Compound; Space group; System; Functional; Remark; Result
monoclinic BaSi(PO4)2; #12; -; r2SCAN meta-GGA; -; volume per atom 12.5 Å^3/atom
tetragonal barium silver arsenide (BaAg6As2); #123; -; r2SCAN meta-GGA; -; formation enthalpy -0.31 eV atom⁻¹
monoclinic bismuth selenide (BiSe2); #12; -; r2SCAN+rVV10; -; "D_calc 7.30 g/cm3; formation energy with respect to competing phases 15 meV/atom; cohesive energy 3.00 eV atom⁻¹"
rhombohedral scandium tin antimonide (Sc2SnSb); #166; -; optB86b-vdW; -; "D_calc 5.50 g/cm3; formation energy with respect to competing phases 124 meV/atom; DOS(E_F) 0.44 per eV per atom"
K2HgGeSe4; I-42m; (110) surface; r2SCAN meta-GGA; -; ionization potential 3.68 eV
L21 Co2NbGa; -; (211) surface; r2SCAN meta-GGA; -; surface energy σ 2.72 J m-2
monoclinic Mn3OF5; #12; double counting: fixed, bands: pbesol, kelvin: 600; PBEsol+DMFT at 600 K with a fixed double counting, paramagnetic; -; "energy gap from paramagnetic DMFT 1.77 eV; DMFT long-time local moment along one axis in the paramagnetic state, maximum over sites 4.91 Bohr magnetons; highest DMFT-calculated instantaneous local moment along the quantization axis 4.92 Bohr magnetons"
monoclinic titanium vanadium oxide (TiV3O9); #9; -; HSE06 hybrid DFT; the magnetic order is undecided; net spin moment 0.08 Bohr magnetons per atom